Computed values

Formula, Symmetry, Case, Theory, Result
SrSnP, P4/nmm, -, DFT (PBEsol), mean atomic volume 27.6 A^3/atom
RhCo(010) surface, "Amm2, no. 38", 7.4 Å thick layer, MACE-MPA-0 (machine-learned potential), γ_surf 2.27 J m-2
NbAl12(001) surface, "Im-3, no. 204", 11.4 Å thick layer, DFT (PBEsol), E_vac − EF 4.17 eV
MgCNi3, "R-3m, no. 166", "boron-for-carbon substitution, site fraction 1/7", r2SCAN meta-GGA, substitutional energy -0.52 eV